Calculations on Tc_Al in AlN (charge -1, spin 5/2, about C3v symmetry, nucleus: Al with 4 N at 1.85 to 1.90 Å, 3.07 Å from the atom with the most spin, mean of 3 alike) with r2SCAN on HSE06 geometries yield a ²⁷Al C_Q of -3.70 MHz and an atomic spin population (Voronoi partitioning) of 0.021 electrons.
Calculations on N on O's site next to Zr on Al's site in alpha-Al2O3 (space group R-3c) (charge +1, spin 1/2, about C1 symmetry, nucleus: Al with 5 O at 1.81 to 2.03 Å and 1 N at 1.93 Å, 1.93 Å from the atom with the most spin) with DD-PBE0 on HSE06 geometries (remark: the sign means little, as η is near 1) yield a ²⁷Al C_Q of 4.30 MHz.